DFT results

Compound, Symmetry, Functional, Remark, Result
SrPtGe2, Cmcm, DFT-r2SCAN, -, B0 73 GPa
Sr₂Cu₂ZnO₂S₂, I4/mmm, DFT-HSE06, -, calculated smallest direct gap 2.53 eV
Y₃Co₃Ga₈, Immm, DFT-r2SCAN, -, volumetric mass density 6.97 g cm⁻³; decomposition energy (negative if stable) 44 meV per atom; cohesive energy per atom 4.03 eV/atom; DOS at EF 0.31 per eV per atom
Ta₆SiC₃, P2₁/m, "r2SCAN, from the optical spectrum", -, intraband plasma frequency 2.51 eV
Bi₃ScS₆, R-3, DFT-HSE06, with a line 85% as strong at 102 cm⁻¹, frequency ω of the mode with the highest IR intensity at the HSE06 level 216 cm⁻¹
YInSe₃, R3m, "a photodiode's simulation (drift-diffusion, with HSE06's gap and AMSET on r2SCAN's bands)", -, photodetector bandwidth 4.17 GHz; efficiency-bandwidth product 4.14 GHz; saturation current density J_sat 458.4 A/cm²; QE at 670 nm 99 %
Zn3In2Te6, R3, DFT-HSE06, -, calculated energy band gap 1.56 eV
Heusler Co₂MnSb, -, DFT-r2SCAN, -, polarization contrast in reflectance at 633 nm 0 points; mean interband contribution to Im ε between 800 and 2500 nm 1.7; mean absorption cross section per unit volume of a small sphere in water at wavelengths from 700 to 1350 nm 10.3 μm² per μm³; mean absorption cross section per unit volume of a small sphere in water at wavelengths from 400 to 700 nm 6.4 μm² per μm³